Computed values

SevenNet-l3i5 (machine-learned potential) gives PdAuCu4Al6 (space group #139) a volume of 14 A^3/atom.
r2SCAN predicts that lanthanum sesquiselenide (space group #11) has a volume of 31 A^3/atom.
r2SCAN predicts that Sc3CuAl2 (space group P4/mmm) has a volume of 19 A^3/atom.
r2SCAN+D3(BJ)-ATM gives Sr3CaS4 (space group #123) a volume of 26 A^3/atom.